Calculated properties

With LDA, we obtain for the (110) surface of Cd2SeTe (space group Pmc21) (11.5 Å film) an ionization energy of 5.65 eV.
With PET-OMat-S (machine-learned potential), we obtain for the (110) Pd$_{2}$Ni surface (space group Immm) (slab thickness = 10.8 Å) a surface energy of 1.44 J/m2.
Calculations on the (100) Ti$_{2}$ZnSn surface (space group I4/mmm) (slab thickness = 8.0 Å) with r²SCAN yield a surface energy of 1.50 J/m2.
Calculations on substitutional Sr on the Y site in C15 YCo$_{2}$ (12.5% Sr doping) with GGA-PBEsol yield a lattice constant a of 7.089 Å, a mean distance from the doped site to its 16 nearest neighbours of 3.013 Å and a change in volume per atom of 1.226 %.
With SevenNet-l3i5 (machine-learned potential), we obtain for S substituting for O in YAuOSe (space group Cmme) (1 in 8) a substitution energy of 3.91 eV.
Calculations on a (0001) film of La$_{2}$Pd$_{6}$P (≈11-Å-thick layer with the outermost Pd substituted by Pt, indices in the ordered crystal's lattice basis) with HSEsol yield a calculated band gap of 0.00 eV.
With GGA-PBEsol, we obtain for a neutral Ti vacancy defect (site 1 of 4) in Ti$_{4}$Nb$_{3}$ (space group P2$_{1}$/m) (28-atom host supercell) a density of states within about 0.4 eV of the Fermi level of 1.460 states/eV per atom.
Calculations on ordered WSe$_{0.5}$Te$_{1.5}$ (space group Pmc2$_{1}$) with r2SCAN+rVV10 yield an energy of formation of -0.20 eV/atom.
Calculations on the (100) YPd$_{2}$Zn$_{4}$ surface (space group P4$_{2}$/mnm) (slab thickness = 3.7 Å) with r²SCAN yield a surface energy of 1.44 J/m2.
Calculations on a neutral Nb-on-Mo antisite defect (site 1 of 5) in Nb$_{3}$Mo$_{5}$CN$_{7}$ (space group Pm) (32-atom host supercell) with GGA-PBEsol yield a density of states within about 0.4 eV of the Fermi level of 0.291 states/eV per atom.
With mBEEF, we obtain for CrB-type YGe (space group Cmcm) (remark: doubtful: it includes the strain energy of another functional's geometry) an energy of formation of -0.94 eV/atom.
Calculations on MgZnPbSnTe4 (space group P2/m) with r²SCAN yield a volume of 29.2 Å³/atom.
Calculations on a neutral Ca vacancy defect in CaYRhPd (space group F$\bar{4}$3m) (32-atom host supercell) with r²SCAN yield a density of states within about 0.4 eV of the Fermi level of 0.448 states/eV per atom.
With PET-OMAD-S (machine-learned potential), we obtain for YZn$_{2}$Ga$_{2}$ (space group I4/mmm) a bulk modulus of 79 GPa.
With PBEsol0, we obtain for HfTi$_{2}$GeO$_{8}$ (space group Cmmm) an onset of strong absorption (10 per μm) of 5.270 eV, a reflectance at 589 nm of 13.77 %, a refractive index at 589 nm of 2.180, an extinction coefficient at 589 nm of 0.000, a refractive index at 193 nm of 2.236 and an extinction coefficient at 193 nm of 1.500.
Calculations on the (100) surface of SrPdAuSn2 (space group P4/nmm) (9.3 Å film) with r2SCAN+SOC yield a density of states within about 0.2 eV of the Fermi level of 0.524 states/eV per atom.